DFT results

Compound	System	Method	Remark	Bader charge of the reacting Nb atom at the transition state [e]	Bader charge of the reacting C atom at the transition state [e]	Bader charge of the reacting Cl atom at the transition state [e]
bare Nb(110) surface	etch step CH3Cl(g) → CH3 (on 3 Nb) + Cl (on 3 Nb) (CH3Cl breaking its C-Cl bond), cell area 1.23 nm²	r2SCAN+rVV10	a structure isn't fully relaxed	0.09	-0.04	-0.60